Calculated properties

## Lu2PdO4 in Cmce, no. 64
r2SCAN meta-GGA results
hole effective mass along the c axis: 1.6 m_e
mh* along b: 1.7 m_e
hole effective mass along a: 35 m_e

## Y11Ni4Ge6 in C2/m
r2SCAN meta-GGA results
average Y Bader charge: 1.51 e
average Ni Bader charge: -1.18 e
average Ge Bader charge: -1.98 e

## Ba2(C2O4)2·7H2O in C2/c
r2SCAN + spin-orbit coupling results
hole-band spin splitting: 0.00 meV
valence-band linear Rashba/Dresselhaus spin-splitting coefficient: 0.00 eV Å
CB spin splitting: 0.00 meV
coefficient α of the linear-in-k spin splitting in the conduction band: 0.00 eV Å

## HfMnGa in Amm2, no. 38
r2SCAN meta-GGA results
Mn–Mn nearest-neighbor distance: 2.49 Å
nearest-neighbour bond length d(Mn–Ga): 2.50 Å
nearest-neighbour bond length d(Hf–Mn): 2.88 Å
nearest-neighbour bond length d(Hf–Ga): 2.92 Å

## C7H20Cl3CoN4O5 in Pc, no. 7
r2SCAN+rVV10 results
nearest-neighbour bond length d(H–O): 0.97 Å
nearest-neighbour bond length d(N–H): 1.02 Å
nearest-neighbour bond length d(H–C): 1.09 Å
nearest-neighbour bond length d(O–Cl): 1.44 Å
nearest-neighbour bond length d(N–Co): 1.96 Å
nearest-neighbour bond length d(Co–Cl): 2.26 Å

## Ca3Zn2Sb4 in C2/m
r2SCAN+rVV10 results
wavelength of the reflectance dip: 540 nm
reflectivity at the dip wavelength: 39 %

## Zr3Ni2Si3 in Cmcm, no. 63
r2SCAN meta-GGA results
imaginary part of the dielectric constant due to interband transitions at 3 eV: 14
imaginary part of the dielectric constant due to interband transitions at 5 eV: 10

## Cs2ZnVS4 in Fddd, no. 70
r2SCAN+rVV10 results
volume: 30 Å³ per atom